Simulation summary

V + Au system (two neutral atoms in free space), lowest-energy state found, separate α and β spatial orbitals | scalar-relativistic r2SCAN | mean-square total spin ⟨S²⟩ at a distance of 0.7 Å: 6.02 | mean-square total spin ⟨S²⟩ at a distance of 0.8 Å: 6.02 | mean-square total spin ⟨S²⟩ at a distance of 0.9 Å: 6.03 | mean-square total spin ⟨S²⟩ at a distance of 1 Å: 6.03 | mean-square total spin ⟨S²⟩ at a distance of 1.1 Å: 6.03 | mean-square total spin ⟨S²⟩ at a distance of 1.2 Å: 6.03
hole-induced peroxide defect (self-trapped holes, net charge +2) in underdense amorphous InGaZnO4 (4.75 g/cm³), on atoms within a few Å of an O site at the VBM, initially bonded to Zn (1.87 Å), In (2.08 Å) and In (2.10 Å), EF at the CBM, relative to the pristine film | r2SCAN (remark: a learned potential made the glass; not checked against measurements, and a related check on crystals missed; one site in one model; the holes would rather be in the valence band) | ΔEf (charge +2): 3.42 eV
amorphous form of In2O3, H atom (neighbours In at 1.89 Å (which has 4 O), In at 1.92 Å (4 O); nearest O at 2.69 and 2.77 Å) at an O vacancy holding two H (charge 0; as two H on metals; the missing O was bonded to 4 In; nearest metals In at 2.1 Å, In at 2.4 Å, In at 2.7 Å, In at 2.8 Å and In at 3.5 Å) | LAK on r2SCAN geometries (remark: such values missed their lab check, which had only other elements; a learned potential made the glass; includes a lasting rearrangement of the glass) | ²H quadrupole coupling constant C_Q: 0.051 MHz | electric-field-gradient (EFG) asymmetry η: 0.50
low-cristobalite SiO2(101) carrying 4.9 single silanol (≡Si–OH) sites per nm², etch step (*O)3SiCl + HF(g) → (*O)2SiClF + *OH (HF breaking the Si-O back bond), supercell cross-section 1.63 nm² | HSE06-D3(BJ)//r2SCAN+rVV10 (remark: r2SCAN+rVV10 missed its lab check on barriers) | ΔE‡ relative to the adsorbed reactants: 1.65 eV | transition-state energy minus the sum of the isolated reactant energies: 1.05 eV | activation energy of the reverse reaction: 0.37 eV
hydrogen-passivated Ge(100)-2×1 surface with a single H on every dimer atom, surface Ge atom (bonded to 3 Ge, and to N of the adsorbate; level with the adsorbate-free surface's top heavy atom) beside the adsorbed product of the step Ge-H* + SiMe3(NMe2) → Ge-NMe2* + SiHMe3, at a coverage of 0.78/nm² | r2SCAN+rVV10 (remark: the product may have lower forms) | d_min(Ge–Ge): 2.45 Å | largest bonded Ge–Ge distance: 2.50 Å | Ge–N bond length to the adsorbate: 1.86 Å
monoclinic HfO2 (space group P21/c), Os substituting for Hf (OsHf), spin-polarized, total moment 1 μB at charge state -3 and 0 μB at charge state -4, not the lowest-energy structure but a metastable one at charge state -3 | DD-r2SCAN (remark: one charge is never the lowest (negative U)) | trap level Et − Ev (−3/−4): 4.83 eV | trap depth Ec − Et (−3/−4): 1.75 eV
rock-salt TiN (space group Fm-3m), F migration by the interstitial mechanism, path: the lowest for long-range travel | r2SCAN (remark: not checked against measurements) | lowest eigenvalue of the saddle-point elastic dipole tensor relative to the orientation-averaged ground state (positive for lattice expansion): -17.8 eV | ΔP2 (ΔP1 ≤ ΔP2 ≤ ΔP3), principal values of the saddle-point elastic dipole minus the orientation-averaged ground-state dipole, positive = expansive: 9.6 eV | max. principal value of the migration dipole tensor, transition state minus orientational average of the ground state (> 0 for expansion): 21.0 eV
(10-15) twinning boundary in the WC-type phase of WC | RPBE (remark: not checked against measurements; a lower structure may exist) | grain-boundary energy, γGB: 3.094 J m-2